Calculated properties

Q: What does DFT-r2SCAN give for titanium diffusing by the vacancy mechanism in cubic RuSi in Pm$\bar{3}$m, cubic (on Si's site, paired with a vacancy of Si)?
A: The Bader charge on Ti at the saddle point is 1.40 e, the Ti magnetic moment at the saddle point is 0 μB, the saddle-point relaxation volume is 3.2 Å^3 and the shortest Ti–Ru separation in the transition-state geometry is 2.32 Å.

Task: estimate the binary-encounter-Bethe (BEB) theory on Hartree-Fock orbitals with an ωB97M-V threshold result for gaseous SbH2(NEt2) (name: (diethylamido)dihydridoantimony) (remark: not checked against measurements).
Answer: electron-impact ionization rate constant (Maxwellian EEDF, T$_{e}$ = 2 eV) 7.5e-16 m³/s, electron-impact ionization rate constant (Maxwellian EEDF, T$_{e}$ = 3 eV) 4.8e-15 m³/s, electron-impact ionization rate constant (Maxwellian EEDF, T$_{e}$ = 5 eV) 2.8e-14 m³/s and electron-impact ionization rate constant (Maxwellian EEDF, T$_{e}$ = 10 eV) 1.3e-13 m³/s

Q: What does DFT-r2SCAN give for an O atom (bonded to 2 In and 1 Ga; 2.70 Å from the defect) at an O vacancy with one H 5.5 Å away (charge +1; as H on metal; the missing O was bonded to 1 In and 2 Ga; the metals nearest to the vacant site are Ga at 1.8 Å, Ga at 2.1 Å, In at 2.3 Å, Ga at 2.8 Å and Ga at 3.3 Å) in amorphous InGaZnO_x (In/Ga/Zn molar ratio 2/3/1) (remark: such values missed their lab check; a learned potential made the glass)?
A: The ¹⁷O quadrupolar coupling constant C_Q is 4.23 MHz and the asymmetry η$_{Q}$ of the quadrupole coupling tensor is 0.78.

Q: What does rev-vdW-DF2 give for HCl adsorbed on the Mo(321) surface precovered with 7.2 × 10^14 Cl atoms/cm² (1.11 nm² cell)?
A: The Cl–H bond distance in the adsorbate is 1.30 Å.

Q: What does rev-vdW-DF2 give for the surface reaction cyclo[CH(SiH$_{3}$)CHCHCHCH]* -> cyclo[CH(SiH$_{2}$)CHCHCHCH]* + H* on Si-terminated ZrSi$_{2}$(021) (cell setting with c < a < b) (remark: this method missed its lab check; the barrier may be too low, as DFT didn't follow the whole path)?
A: The E$_{a}$ from the adsorbed reactant is 0.52 eV and the E$_{TS}$ relative to the gas-phase reactant is -0.83 eV.

Q: What does one-shot HSE06 on r2SCAN+rVV10 orbitals and geometries give for a free-standing (101) slab of tetragonal (P42/nmc) HfO$_{2}$ with 5 cation layers (indexed on a 3.6 × 3.6 × 5.2 Å cell, with 5 H2O taken up on each face per 45 Å² cell) (remark: not checked against measurements; the bare film is only metastable; it may have no barrier to the lower form; some molecules are loosely bound and turn easily; sensitive to the arrangement of H; only metastable)?
A: The ΔIP vs. bare film (bulk VBM reference, mean of both surfaces) is -2.05 eV.

Task: estimate the RPBE//rev-vdW-DF2 result for the reaction Ru(CH2CHCHCH2)(PhEt)* + O* → Ru(CH2CHCHCH)(PhEt)* + OH* on Ru(0001) precovered with 5.0 O per nm² (1.59 nm² cell, PhEt: ethylbenzene) (remark: the clean surface's cell may differ in width).
Answer: ΔΔE_TS (covered − clean, each vs. gas phase) 1.02 eV

Q: What does DFT-HSE06 give for substitutional iron on the gallium site in CuAu-type In$_{0.5}$Ga$_{0.5}$As (an ordered alloy, in its lowest form at each charge) (remark: not checked against measurements)?
A: The (0/-1) charge transition level above the VBM at -1.5% hydrostatic volume change is 0.222 eV, the (0/-1) charge transition level above the VBM at +1.5% hydrostatic volume change is 0.205 eV, the ε(0/-1) − E$_{VBM}$ at -2% biaxial (001) strain is 0.173 eV, the ε(0/-1) − E$_{VBM}$ at +2% biaxial (001) strain is 0.208 eV, the transition level above the valence band top at -1% strain under uniaxial stress along [100] of the tetragonal cell, 0/-1 is 0.167 eV and the transition level above the valence band top at +1% strain under uniaxial stress along [100] of the tetragonal cell, 0/-1 is 0.187 eV.

Q: What does G0W0@ωB97X-D3(BJ)//ωB97X-D3(BJ) give for gaseous AgCl(PMe3) (name: chloro(trimethylphosphine)silver) (remark: not checked against measurements)?
A: The vertical ionization energy from occupied level 1 (counted from the HOMO, degenerate levels as one) is 9.1 eV, the vertical ionization energy from occupied level 2 (counted from the HOMO, degenerate levels as one) is 9.4 eV, the vertical ionization energy from occupied level 3 (counted from the HOMO, degenerate levels as one) is 10.1 eV, the vertical ionization energy from occupied level 4 (counted from the HOMO, degenerate levels as one) is 11.9 eV, the vertical ionization energy from occupied level 5 (counted from the HOMO, degenerate levels as one) is 12.0 eV and the vertical ionization energy from occupied level 6 (counted from the HOMO, degenerate levels as one) is 13.2 eV.

Task: estimate the r2SCAN on r2SCAN+rVV10 geometries result for a C atom (in C6H18N3Ti; bonded to 3 H and N; one of 6 alike) of the adsorbed product of the step O-H* + Ti(NMe2)4 → O-Ti(NMe2)3* + HNMe2 on hydroxylated hexagonal La2O3(0001), with 10.0 OH per nm² (coverage 0.83 per nm²) (remark: one of several forms of this termination; the surface is metastable, as it has a lower form; the product may have lower forms).
Answer: ground-state partial charge on C from Bader analysis 0.42 e and initial-state ΔBE(C 1s) range across like atoms (max − min) 0.42 eV

Q: What does ωB97M-V/SMD//B3LYP-D4 give for the aqueous cleavage of the Ge-O bond of Ge(OH)3-OGe(OH)3 (a cluster model of GeO2) by F⁻ (6 further explicit waters, etchant at 1 mol/L, an alternative to the lowest path found, associative path) (remark: this method missed its lab check)?
A: The ΔG‡(25 °C, largest rise from reactants or any earlier minimum) is 63.8 kJ mol⁻¹.

Task: estimate the HSE06 ΔSCF on r2SCAN+rVV10 geometries result for an N atom (in a molecule with no bond to the surface; bonded to 2 C and Si; accepting an H bond from O) of intact adsorbed SiMe3(NEt2) on hydroxylated α-Al2O3(0001), with 15.3 bridging OH per nm² (coverage 0.73 per nm²) (remark: not checked against measurements).
Answer: core-level N 1s binding-energy shift (relative to N bonded to 2 C and Si in gaseous SiMe3(NEt2)) -0.57 eV

Task: estimate the DFT-r2SCAN result for an O atom (bonded to 2 In and 2 Zn; 2.65 Å from the defect) at interstitial H (charge -1; as H on metal; nearest metals Zn at 1.7 Å, Zn at 1.8 Å, Zn at 2.4 Å, Zn at 3.0 Å and Zn at 3.3 Å) in amorphous In-Zn mixed oxide with a molar In-to-Zn ratio of 1:3 (remark: such values missed their lab check; a learned potential made the glass; it may ionize in a larger cell; usually not the lowest form at this charge).
Answer: ¹⁷O quadrupolar coupling constant C_Q -2.56 MHz and asymmetry η$_{Q}$ of the quadrupole coupling tensor 0.86

Q: What does DFT-HSE06 give for substitutional aluminum on the silicon site paired with substitutional carbon on the silicon site in β-Si$_{3}$N$_{4}$ in P6$_{3}$/m, hexagonal (net spin 1 μB at charge 0 and 0 μB at charge -1, in a metastable form at charge -1) (remark: such barriers missed their lab check, and real ones can be far lower)?
A: The classical electron capture barrier at charge 0 from the configuration coordinate diagram is 2.38 eV, the classical hole trapping barrier from configuration-coordinate potential energy curves, defect charge -1 before capture is 0.26 eV and the Marcus activation energy for hole capture by the defect in charge state -1 is 0.16 eV.

Q: What does r2SCAN+rVV10 give for the reaction WCl5 → WCl4* + Cl* (dissociative adsorption) on clean (111) surface of Au (1.16 nm² cell)?
A: The change in activation energy on including ZPE, with the adsorbed state as the initial state is 0.00 eV, the ZPE contribution to the saddle-point energy relative to the separated reactants is 0.00 eV, the ΔE$_{ZPE}$ of adsorption, prior to reaction is 0.00 eV and the ZPE contribution to the overall reaction energy, from the separated reactants to the product is -0.01 eV.

Task: estimate the RPBE//rev-vdW-DF2 result for Ru(dmbd)(CO)3 adsorbed on Al-terminated RuAl(100) precovered with 1.2 dmbd per nm² (1.61 nm² cell, dmbd: 2,3-dimethylbutadiene) (remark: the same calculation in rev-vdW-DF2 missed its lab check on clean surfaces; it binds differently on the clean surface).
Answer: ΔΔE_ads vs. clean surface (positive = weaker binding) -0.02 eV

Task: estimate the r2SCAN ΔSCF result for an O atom (neighbours Ga at 1.95 Å (which has 4 O), Ga at 1.98 Å (5 O), Ga at 2.01 Å (5 O), Ga at 2.27 Å (5 O); 3.87 Å from the defect) at an O vacancy (charge +2; the missing O was bonded to 1 In and 2 Ga; nearest metals Ga at 2.4 Å, Ga at 2.6 Å, In at 2.6 Å, In at 3.0 Å and Ga at 3.1 Å) in amorphous In-Ga mixed oxide with a molar In-to-Ga ratio of 1:5 (remark: not checked against measurements; a learned potential made the glass; includes a lasting rearrangement of the glass; without the cell's charged background, about 0.2 eV higher per unit of positive charge).
Answer: O 1s BE shift vs. mean O BE of the defect-free film -0.05 eV

Q: What does PBEsol on r2SCAN geometries give for a recoil event initiated on the carbon sublattice of hexagonal SiC in P6$_{3}$mc, hexagonal (4H polytype, on one of the polytype's inequivalent sites, bonded to 4 Si, 192-atom cell at 0 K, kicked about 3° off [10-10], 59° from pointing at a bonded neighbour, on a line that passes 0.7 Å from the Si atom 3.5 Å ahead, one trajectory after a recoil of 32.6 eV) (remark: not checked against measurements; run without spin, though a magnetic state lies lower)?
A: The excess energy of the relaxed damaged cell over the undamaged cell is 10.70 eV.

Q: What does rev-vdW-DF2 give for an individual rhenium adatom on the surface of monolayer 1T-ZrS$_{2}$ (remark: the same calculation in r2SCAN+rVV10 missed its lab check on barriers)?
A: The hopping barrier along the easiest diffusion direction is 0.759 eV.

Q: What does PW6B95-D3(BJ)//ωB97X-D3(BJ) give for the gas-phase abstraction Rh(EtCp)(chd) + CH3 → Rh(cyclo[CH2CHCHCHCHCH])(EtCp) + CH4 (chd: 1,3-cyclohexadiene) (remark: the same calculation in ωB97M-V missed its lab check on activation energies)?
A: The enthalpy of the doublet transition state relative to the separated reactants at 298 K is 18.9 kJ mol⁻¹.

Q: What does r2SCAN ΔSCF on r2SCAN+rVV10 geometries give for a C atom (bonded to 3 H and C; C-C 1.49 Å; one of 4 alike) of intact adsorbed Ir(acac)3 on clean (111) surface of iridium (coverage 0.63 per nm²) (remark: not checked against measurements)?
A: The core-level C 1s binding-energy shift (relative to C bonded to 3 H and C in gaseous Ir(acac)3, after adding the adsorbate-free surface's work function) is 0.01 eV, the initial-state part of the C 1s shift (relative to C bonded to 3 H and C in gaseous Ir(acac)3, after adding the adsorbate-free surface's work function) is 1.74 eV and the final-state (screening) part of the C 1s shift (relative to C bonded to 3 H and C in gaseous Ir(acac)3, after adding the adsorbate-free surface's work function) is -1.73 eV.

Q: What does ωB97M-V/SMD//B3LYP-D4 give for the splitting of the W–N bond of WO$_{2}$(OH)-NHWO$_{2}$OH (a molecular model of the oxidised surface of tungsten nitride) on reaction with H$_{3}$PO$_{4}$ in water (3 further explicit waters, etchant at 1 mol/L, a path on which the metal first binds the new group) (remark: this method missed its lab check; the vibrations don't confirm a saddle; includes the metal's uptake of water; the metal may hold too few waters; forms with a further bridge, which can be much lower, were left out)?
A: The electronic energy of the tungsten–nitrogen bond cleavage transition state (TS3) referenced to the infinitely separated reactants is -119.7 kJ mol⁻¹.

Task: estimate the rev-vdW-DF2 result for the reaction AlH2(iPr-amd)* → AlH(iPr-amd)* + H* on Al/Cu-terminated η2-CuAl(001) (axes b < c < a) (iPr-amd: N,N'-diisopropylacetamidinate) (remark: this method missed its lab check).
Answer: E$_{a}$ from the adsorbed reactant 0.99 eV and E$_{TS}$ relative to the gas-phase reactant -1.17 eV

Q: What does DD-r2SCAN give for Se on Si's site next to interstitial O in diamond cubic Si in Fd-3m (in its lowest form at each charge)?
A: The P$_{min}$ (q = +1, E$_{F}$ at VBM), lowest principal value of the elastic dipole tensor P$_{ij}$ (P > 0 for expansion) is 5.3 eV, the elastic dipole P$_{mid}$ (intermediate eigenvalue, positive for outward expansion of the crystal), charge +1, E$_{F}$ = VBM is 7.1 eV and the largest eigenvalue of the defect force-dipole tensor at charge +1, with the Fermi level at the valence band edge (positive when the defect expands the lattice) is 18.3 eV.